{"formula": "amorphous In-Ga-Zn oxide (In:Ga:Zn = 1:1:2)", "case": "Zn atom (bonded to 5 O; 2.00 Å from the defect) at an O vacancy holding one H (charge -1; as H on metal; the missing O was bonded to 2 In and 2 Zn; nearest metals In at 1.7 Å, Zn at 1.9 Å, Zn at 2.0 Å, Zn at 2.6 Å and Zn at 3.3 Å)", "xc": "r2SCAN meta-GGA", "remark": "such values missed their lab check; a learned potential made the glass; it may ionize in a larger cell; metals trap two of the electrons, and in HSE06 such forms are almost never as stable as charge +1; includes a lasting rearrangement of the glass", "electric quadrupole interaction constant C_Q(⁶⁷Zn) [MHz]": -14.7, "asymmetry parameter of the nuclear quadrupole interaction": 0.84}
{"formula": "amorphous oxide with a metal composition of In:Ga:Zn = 1:3:6", "case": "Zn atom (bonded to 4 O; 3.11 Å from the defect) at interstitial H (charge +1; as a hydroxyl; nearest metals Zn at 2.5 Å, Zn at 2.5 Å, Zn at 2.5 Å, In at 2.6 Å and Zn at 3.1 Å)", "xc": "r2SCAN meta-GGA", "remark": "such values missed their lab check; a learned potential made the glass", "electric quadrupole interaction constant C_Q(⁶⁷Zn) [MHz]": 22.6, "asymmetry parameter of the nuclear quadrupole interaction": 0.41}
{"formula": "a-GaZnO (Ga:Zn = 1:1)", "case": "Zn atom (bonded to 4 O; 3.87 Å from the defect) at interstitial H (charge -1; as a hydroxyl; nearest metals Ga at 2.4 Å, Zn at 2.4 Å, Zn at 2.7 Å, Zn at 3.1 Å and Zn at 3.2 Å)", "xc": "LAK on r²SCAN geometries", "remark": "such values missed their lab check; a learned potential made the glass; metals trap two of the electrons, and in HSE06 such forms are almost never as stable as charge +1; includes a lasting rearrangement of the glass; the sign means little, as η is near 1", "electric quadrupole interaction constant C_Q(⁶⁷Zn) [MHz]": 11.3}
{"formula": "amorphous InGaZnO4 with a low mass density of 5.53 g cm⁻³", "case": "Zn atom (bonded to 4 O at 1.96 to 2.04 Å), defect-free, quenched sample 4", "xc": "LAK on r²SCAN geometries", "remark": "such values missed their lab check; a learned potential made the glass", "electric quadrupole interaction constant C_Q(⁶⁷Zn) [MHz]": -11.1}
{"formula": "amorphous oxide with a metal composition of In:Ga:Zn = 1:1:4", "case": "Zn atom (neighbours O at 2.00, 2.02 and 2.03 Å; H at 1.64 Å; nearest metal Zn at 3.08 Å; 1.64 Å from the defect) at interstitial H (charge -1; as H on metal; nearest metals Zn at 1.6 Å, Zn at 1.8 Å, In at 2.9 Å, Zn at 3.0 Å and In at 3.3 Å)", "xc": "LAK on r²SCAN geometries", "remark": "such values missed their lab check; a learned potential made the glass; usually not the lowest form at this charge", "electric quadrupole interaction constant C_Q(⁶⁷Zn) [MHz]": 9.6, "asymmetry parameter of the nuclear quadrupole interaction": 0.79}
{"formula": "a-GaZnO (Ga:Zn = 1:5)", "case": "Zn atom (bonded to 4 O; 3.59 Å from the defect) at an O vacancy (charge +2; the missing O was bonded to 1 Ga and 3 Zn; nearest metals Zn at 2.1 Å, Zn at 2.2 Å, Zn at 2.3 Å, Ga at 2.4 Å and Zn at 3.5 Å)", "xc": "r2SCAN meta-GGA", "remark": "such values missed their lab check; a learned potential made the glass; includes a lasting rearrangement of the glass; the sign means little, as η is near 1", "electric quadrupole interaction constant C_Q(⁶⁷Zn) [MHz]": -23.4, "asymmetry parameter of the nuclear quadrupole interaction": 0.97}
{"formula": "a-InZnO (In:Zn = 1:3)", "case": "Zn atom (bonded to 4 O at 1.92 to 2.01 Å), defect-free, quenched sample 1", "xc": "r2SCAN meta-GGA", "remark": "such values missed their lab check; a learned potential made the glass; the sign means little, as η is near 1", "electric quadrupole interaction constant C_Q(⁶⁷Zn) [MHz]": -10.8, "asymmetry parameter of the nuclear quadrupole interaction": 0.98}
{"formula": "a-InZnO (In:Zn = 1:2)", "case": "Zn atom (bonded to 4 O; 2.64 Å from the defect) at interstitial H (charge -1; as a hydroxyl; nearest metals Zn at 2.5 Å, Zn at 2.5 Å, In at 2.5 Å, Zn at 2.6 Å and Zn at 2.8 Å)", "xc": "LAK on r²SCAN geometries", "remark": "such values missed their lab check; a learned potential made the glass; metals trap two of the electrons, and in HSE06 such forms are almost never as stable as charge +1", "electric quadrupole interaction constant C_Q(⁶⁷Zn) [MHz]": 26.0}
{"formula": "amorphous oxide with a metal composition of In:Ga:Zn = 5:1:6", "case": "Zn atom (bonded to 4 O; 3.58 Å from the defect) at an O vacancy holding one H (charge +1; as H on metal; the missing O was bonded to 1 In, 1 Ga and 1 Zn; nearest metals Ga at 1.8 Å, In at 2.0 Å, Zn at 2.8 Å, In at 3.4 Å and Zn at 3.7 Å)", "xc": "LAK on r²SCAN geometries", "remark": "such values missed their lab check; a learned potential made the glass", "electric quadrupole interaction constant C_Q(⁶⁷Zn) [MHz]": 19.0}
{"formula": "amorphous oxide with a metal composition of In:Ga:Zn = 2:1:2", "case": "Zn atom (bonded to 5 O at 2.05 to 2.20 Å), defect-free, quenched sample 2", "xc": "r²SCAN with semicore states", "remark": "such values missed their lab check; a learned potential made the glass", "electric quadrupole interaction constant C_Q(⁶⁷Zn) [MHz]": -19.1}
{"formula": "amorphous In-Ga-Zn oxide (In:Ga:Zn = 2:2:1)", "case": "Zn atom (bonded to 4 O at 1.89 to 2.12 Å), defect-free, quenched sample 2", "xc": "LAK on r²SCAN geometries", "remark": "such values missed their lab check; a learned potential made the glass; the sign means little, as η is near 1", "electric quadrupole interaction constant C_Q(⁶⁷Zn) [MHz]": -19.8}
{"formula": "amorphous oxide with a metal composition of In:Ga:Zn = 10:1:1", "case": "Zn atom (bonded to 4 O; 2.93 Å from the defect) at interstitial H (charge -1; as a hydroxyl; nearest metals In at 2.5 Å, In at 2.8 Å, In at 2.8 Å, Ga at 2.8 Å and Zn at 2.9 Å)", "xc": "LAK on r²SCAN geometries", "remark": "such values missed their lab check; a learned potential made the glass; it may ionize in a larger cell; metals trap two of the electrons, and in HSE06 such forms are almost never as stable as charge +1; includes a lasting rearrangement of the glass", "electric quadrupole interaction constant C_Q(⁶⁷Zn) [MHz]": -17.3}